According to HSE06@PBE, an isolated sheet of InGaSeTe (R3m) (number of layers: 1) has a computed band gap of 1.08 eV.